compound  symmetry  system  method  remark  result
monoclinic hafnium dioxide  No. 14  Pd-for-Hf substitution (Pd_Hf), total magnetic moment 1 μB for q = +1 and 0 μB for q = 0  HSE06 hybrid DFT  from an extrapolated curve; such values missed their lab check  ΔE_rel at q = +1, initial geometry q = 0 0.95 eV; Huang–Rhys factor S for relaxation in charge state +1 from the geometry of charge state 0 31
4H-carborundum  No. 186  pair made of a N-for-C substitution and a H interstitial defect (N_C–H_i), k configuration on the C sublattice, M(q = +2) = 0 μ_B, M(q = +1) = 1 μ_B  r2SCAN meta-GGA  a lower electronic state was found; it has rearranged away from the named sites; one charge is never the lowest (negative U); the pair isn't bound at some charges; such values missed their lab check  ΔE_rel at q = +2, initial geometry q = +1 2.34 eV
beta-trisilicon tetranitride  -  Ir interstitial defect (Ir_i), total magnetic moment 0 μB for q = -1 and 1 μB for q = -2  HISS  one charge is never the lowest (negative U); from an extrapolated curve; such values missed their lab check  ΔE_rel at q = -2, initial geometry q = -1 1.72 eV; Huang–Rhys factor S for relaxation in charge state -2 from the geometry of charge state -1 81
wurtzite GaN  P63mc  Si on N's site, net spin 2 μB at charge +1 and 1 μB at charge 0  HSE06 hybrid DFT  one charge is never the lowest (negative U); the same atoms are lower as another defect; such values missed their lab check  ΔE_rel at q = +1, initial geometry q = 0 0.51 eV; Huang–Rhys factor S for relaxation in charge state +1 from the geometry of charge state 0 12; effective vibrational energy ħΩ of the charge +1 state along the +1/0 configuration coordinate 35 meV; ΔE_rel at q = 0, initial geometry q = +1 0.55 eV; Huang–Rhys factor S for relaxation in charge state 0 from the geometry of charge state +1 12; effective vibrational energy ħΩ of the charge 0 state along the +1/0 configuration coordinate 38 meV